First-principles data

low-cristobalite SiO2 (101) facet terminated by single silanols at 4.9/nm², Si atom (in C5H14OSbSiTe; bonded to 3 C and Te) of the adsorbed product of the step O-Sb(OEt)2* + Te(SiMe3)2 → O-Sb(OEt)(Te(SiMe3))* + SiMe3(OEt) (earlier: Sb(OEt)3 binds at O-H and loses OEt as EtOH), surface concentration Γ = 0.61 nm⁻²
functional: PBEsol ΔSCF on r2SCAN+rVV10 geometries
remark: its lab check passed, but had no case like this; the product may have lower forms; less sure, as electrons probably drifted into a level that the hole pulls down
binding energy E_b of the silicon 2p3/2 level with respect to the vacuum level of the surface without adsorbates (calibrated to one measured line): 106.00 eV
ΔBE(Si 2p3/2) vs. the substrate peak: -2.41 eV

Ca,W co-doped antipolar orthorhombic Pbca ZrO2 with 6.25% Ca and 6.25% W on the cation sites, zero stress, one Zr28Ca2W2O64 special quasirandom structure (SQS)
functional: r2SCAN+rVV10
remark: not checked against measurements
min(a_pc, b_pc, c_pc): 5.038 angstrom
intermediate pseudocubic lattice parameter: 5.092 angstrom
longest pseudocubic lattice constant: 5.255 angstrom

bare (111)-oriented copper surface, N atom (bonded to 2 C and As, and to Cu of the surface) of intact adsorbed As(NMe2)3, surface concentration Γ = 1.14 nm⁻²
functional: r2SCAN+rVV10
bond length d(N-C): 1.47 angstrom
bond length d(N-As): 1.97 angstrom
N(adsorbate)-Cu(surface) bond distance: 2.19 angstrom
vertical position with respect to the top non-H surface atom prior to adsorption: 2.4 angstrom

orthorhombic hafnium oxide (Pca21), point defect Mg(Hf), charge -1, spin 1/2, about C1 symmetry, nucleus: Hf with 7 O at 2.02 to 2.26 Å, 2.26 Å from the atom with the most spin
functional: PBEsol on HSE06 geometries
remark: this charge is never the stable one; the electron may be partly the host's own
Voronoi spin population of the atom: -0.009 electrons

otherwise H-covered Ge(001)-2×1, reaction Cl* + H* → HCl(g) (recombinative desorption) at facing atoms of two dimer rows (Ge-Cl and Sn-H), 2.56 nm² cell
functional: RPBE//r2SCAN+rVV10
remark: not checked against measurements
overall reaction energy, products separated: 1.58 eV
energy of reaction to the adsorbed products (desorption not included): 1.64 eV
desorption energy of the gaseous product: -0.06 eV

4H-silicon carbide, point defect Pd(Si), 4H polytype, charge -2, spin 1, on the hexagonal site of Si, about C3v symmetry, nucleus: Pd with 4 C at 2.09 to 2.14 Å, part of the defect and with the most spin
functional: DD-PBE0 on HSE06 geometries
remark: transition-metal guests' couplings missed their lab check; the ground state is unsure; the orbital term is left out, and may be large
anisotropic hyperfine parameter b for ¹⁰⁵Pd (A∥ = a + 2b): 15.6 MHz

ordered Hf0.5Zr0.5O2 (Pc), Ti(Hf)-Mg(Hf) pair, polar orthorhombic phase, Hf and Zr in alternate (001) planes, charge -1, spin 1/2, about C1 symmetry, nucleus: Mg with 6 O at 2.08 to 2.34 Å, part of the defect, 2.1 Å from the atom with the most spin
functional: r2SCAN on HSE06 geometries
remark: this charge is never the stable one
magnesium-25 quadrupole coupling constant eQV_zz/h: 4.88 MHz
Voronoi spin population of the atom: -0.005 electrons

gaseous Ge(OH)(iPr-amd), name: (N,N'-diisopropylacetamidinato)(hydroxo)germanium
functional: ωB97M-V//ωB97X-D3(BJ)
remark: not checked against measurements; the ion is at best metastable
vertical detachment energy of the isomerized anion: 1.00 eV

wurtzite aluminum nitride (P63mc), point defect Co(Al), charge +1, spin 5/2, about C3v symmetry, nucleus: N with 4 Al at 1.89 Å, 4.74 Å from the atom with the most spin, mean of 9 alike
functional: PBEsol on HSE06 geometries
isotropic hyperfine parameter A_iso of ¹⁴N: 0.28 MHz
dipolar hyperfine coupling T of ¹⁴N (A∥ = A_iso + 2T): 0.22 MHz
¹⁴N nuclear quadrupole coupling constant: 0.12 MHz
Voronoi spin population of the atom: 0.016 electrons

alpha-alumina, Hf(Al)-Ca(Al) pair, charge +2, spin 1, about C1 symmetry, nucleus: Ca with 6 O at 2.06 to 2.38 Å, part of the defect, 4.13 Å from the atom with the most spin
functional: r2SCAN on HSE06 geometries
calcium-43 NQCC: 4.43 MHz
Voronoi spin population of the atom: 0.030 electrons

SiF2I2(ads) → SiFI2(ads) + F(ads) on tetragonal MoSi2(110) (Mo/Si termination)
functional: rev-vdW-DF2
remark: not checked against measurements
reaction energy relative to isolated adsorbed species, without coadsorbate interactions: -0.37 eV

bare Mo(110), band of the rock of CH3 bonded to three Mo (mixed with the torsion of CH3 bonded to three Mo; the lower in wavenumber of 2 such; one mode per cell) at the reacting site before the step Me* + H* → CH4 (earlier: CH4 dissociates at a bond to H), 1.1 nm² cell
functional: r2SCAN+rVV10
remark: not checked against measurements
infrared intensity per cell for polarization perpendicular to the surface: 0.0 km/mol

non-polar orthorhombic (Pbcn) HfO2 with Sr on 3.12% of the cation sites, compensating vacancies on 1.56% of the O sites and uncompensated vacancies on 3.12% of the O sites, zero stress, one Hf31SrO61 special quasirandom structure (SQS)
functional: DFT-PBEsol
remark: not checked against measurements; an electronic state is unsure
min(a_pc, b_pc, c_pc): 4.936 angstrom
intermediate pseudocubic lattice parameter: 5.190 angstrom
longest pseudocubic lattice constant: 5.663 angstrom

alpha-quartz germanium dioxide (P3121), V(Ge)-F(O) pair, charge -3, atom: Ge with 1 F at 1.72 Å and 3 O at 1.74 to 1.75 Å, 1.7 Å from the defect
functional: PBEsol ΔSCF on r2SCAN geometries
remark: such values missed their lab check; an unsure alignment
Ge 2p BE shift vs. pristine crystal: -0.89 eV

rearranged form of bare β-Ga2O3(010), recoil ejection of O from the surface, kick 50° from the outward normal at a random open azimuth to the O atom, which has 2 O-Ga bonds to the surface and is outermost, 1.37 nm² cell at 0 K
functional: r2SCAN molecular dynamics
remark: not checked against measurements; a weaker kick sends it skimming sideways, and might free it in the end; from the kinematics of one elastic head-on hit from behind, so not a sputtering threshold
kinematic minimum of the He ion energy for producing the threshold recoil: 14.3 eV
kinematic minimum of the Ne ion energy for producing the threshold recoil: 9.31 eV
kinematic minimum of the Ar ion energy for producing the threshold recoil: 11.2 eV
kinematic minimum of the Kr ion energy for producing the threshold recoil: 17.1 eV
kinematic minimum of the Xe ion energy for producing the threshold recoil: 23.7 eV
minimum incident electron energy to transfer the threshold recoil energy: 63.1 keV

trigonal ditantalum nitride (P-3m1), freestanding (10-10) thin film (t = 1.24 nm), 14 atomic planes thick, tantalum outermost on each side, initially 0.89 Å from the tantalum plane beneath, conduction along [1-210] at 300 K, decomposed by atomic-sphere weights
functional: DFT-r2SCAN
remark: magnetic here, unlike the bulk, perhaps spuriously; functionals differ widely on its moments
relative contribution of atomic layer 1 from the top (tantalum) to the ballistic conductance: 14.5 %
relative contribution of atomic layer 2 from the top (tantalum) to the ballistic conductance: 10.2 %
relative contribution of atomic layer 3 from the top (nitrogen) to the ballistic conductance: 1.1 %
relative contribution of atomic layer 4 from the top (tantalum) to the ballistic conductance: 7.5 %
relative contribution of atomic layer 5 from the top (tantalum) to the ballistic conductance: 7.3 %
relative contribution of atomic layer 6 from the top (nitrogen) to the ballistic conductance: 1.2 %